Within HSEsol, the Sn_Ir defect in tetragonal Ba₂IrO₄ (space group I4/mmm) (1/5 substitution) is found to have a mean density of states in a window of roughly ±0.4 eV centred on EF of 0.179 states/eV per atom.
Within MS0, orthorhombic NdPdPb₂ (space group Cmcm) is found to have a calculated Eg of 0.00 eV.